monoclinic Zn3GaN3 (P2/m, monoclinic) | HSE06 | calculated band gap: 1.19 eV
monoclinic Ta2O2N (C2, monoclinic) | r2SCAN | density: 11.66 g/cm³ | energy above competing phases: 62 meV/atom | cohesive energy: 7.50 eV/atom | states at Fermi level: 0.01 per eV per atom
trigonal Sc4In2O9 (P-3c1, trigonal), (01-13) face | r2SCAN | surface energy: 1.52 J/m2
C28H30O2N8Se8S4 (P-1), (01-1) surface | r2SCAN+rVV10 | ionization energy: 5.31 eV
Li6Nb4Mn5H30 (C2/m) | r2SCAN | density: 3.95 g/cm³ | energy above competing phases: 17 meV/atom | cohesive energy: 2.91 eV/atom | states at Fermi level: 0.03 per eV per atom
Fr2BiCu3F11 (Cm) | r2SCAN+U | volume: 17.6 Å³/atom
trigonal Gd4O5 (P-3m1, trigonal) | r2SCAN | density: 8.34 g/cm³ | energy above competing phases: 38 meV/atom | cohesive energy: 6.77 eV/atom | states at Fermi level: 0.05 per eV per atom
trigonal Fe6Co2Al (P-3m1, trigonal) | r2SCAN | net magnetic moment: 2.05 μB/atom
moissanite-6H (carborundum), (20-21) face | r2SCAN (remark: may be polar) | surface energy: 3.57 J/m2; vs measured: SiC (hexagonal, P63mc): mean surface energy = 3 J/m²
orthorhombic Cu3VO6 (Cmc2_1, orthorhombic) | r2SCAN+U | formation energy: -1.23 eV/atom
hexagonal Ti7Ge (P-6m2, hexagonal) | r2SCAN | density: 5.09 g/cm³ | energy above competing phases: 45 meV/atom | cohesive energy: 4.79 eV/atom | states at Fermi level: 0.51 per eV per atom
cubic Be4CN4 (P-43m, cubic) | r2SCAN | shear modulus: 227 GPa | Young's modulus: 528 GPa
monoclinic GdO2 (C2/m, monoclinic) | HSE06 | calculated least direct gap: 5.64 eV | density: 7.78 g/cm³ | energy above competing phases: 8 meV/atom
ZrWS5 (Pmn21) | r2SCAN+rVV10 | volume: 20.1 Å³/atom
tetragonal Ti3Mn2H2 (I4/mmm, tetragonal), double counting: fixed, bands: r2scan, kelvin: 600 | r2SCAN+DMFT at 600 K with a fixed double counting, paramagnetic | paramagnet's gap by DMFT: 0.0 eV | mass enhancement by DMFT: 1.40 | electronic heat capacity coefficient γ by DMFT, per formula unit: 22.7 mJ/(mol K²) | paramagnet's largest lasting local moment along one axis by DMFT: 0.50 μB | largest instantaneous local moment along one axis by DMFT: 1.96 μB
tetragonal ScWGe2 (I4/mmm, tetragonal) | r2SCAN | formation energy: -0.04 eV/atom
CoAl3O6 (R3) | r2SCAN | volume: 8.5 Å³/atom
cubic aluminum monophosphide | HSE06 | calculated least direct gap: 4.20 eV; vs measured: smallest direct gap = 3.63 eV (zincblende, 4 K, optical)
HoTi3Sn (Pmma) | PET-OMat, harmonic, on a structure that the potential relaxed and DFT didn't | lowest optical phonon at Γ (negative if imaginary) by a learned potential: 18 cm⁻¹ | highest phonon at Γ without the LO shift by a learned potential: 270 cm⁻¹ | lowest phonon among the waves that double the cell (negative if imaginary) by a learned potential: 9 cm⁻¹ | most imaginary phonon (negative, or 0 if there is none) by a learned potential: 0 cm⁻¹ | top of the phonon spectrum by a learned potential: 270 cm⁻¹ | mean phonon frequency by a learned potential: 152 cm⁻¹
hexagonal AcAs (P6_3/mmc, hexagonal) | r2SCAN+rVV10 | shear modulus: 35 GPa | Young's modulus: 89 GPa
tetragonal Ba5Fe8Ru2As10 (I4/m, tetragonal), double counting: fixed, bands: r2scan, kelvin: 600 | r2SCAN+DMFT at 600 K with a fixed double counting | magnetic ions' share of the states at the poorer edge of the gap by DMFT, taken as 0 if there is no gap or a wide band sets it: 0.00 %
double perovskite barium indium tantalate | r2SCANh | calculated least direct gap: 5.74 eV | calculated band gap with spin-orbit coupling: 5.65 eV | density: 7.78 g/cm³ | energy above competing phases: -75 meV/atom
monoclinic diarsenic triselenide (C2/m, monoclinic) | r2SCAN | formation energy: -0.11 eV/atom; vs measured: As2Se3 (phase not stated): formation enthalpy = -103 kJ/mol (single crystal, 298.15 K, uncertainty 21 kJ/mol, direct synthesis calorimetry)
cubic Cs2ZrMoO6 (Fm-3m, cubic) | r2SCAN | volume: 14.3 Å³/atom
trigonal AlSeF7 (P3, trigonal) | r2SCAN | net magnetic moment: 0.00 μB/atom
trigonal Lu6Mo2CrFe9 (P-3m1, trigonal) | r2SCAN | formation energy: 0.00 eV/atom
monoclinic Co4Sn5 (P2/m, monoclinic) | r2SCAN (remark: the magnetic order is undecided) | net magnetic moment: 0.81 μB/atom
SrGePN3 (Cmc21) | r2SCAN | formation energy: -0.79 eV/atom
tetragonal Ta24Os5Au3 (P4/mmm, tetragonal) | r2SCAN | shear modulus: 87 GPa | Young's modulus: 234 GPa
FeGeS2 (P21/m) | r2SCAN+rVV10 | formation energy: -0.31 eV/atom
tetragonal MnTi2O4 (P4_1, tetragonal), u: 6.5, double counting: following, bands: pbesol, kelvin: 600 | PBEsol+DMFT at 600 K with U = 6.5 eV, paramagnetic | paramagnet's gap by DMFT: 0.3 eV | paramagnet's largest lasting local moment along one axis by DMFT: 4.82 μB | largest instantaneous local moment along one axis by DMFT: 4.84 μB
monoclinic VPt2Al3 (C2/m, monoclinic) | r2SCAN (remark: the magnetic order is undecided) | net magnetic moment: 0.45 μB/atom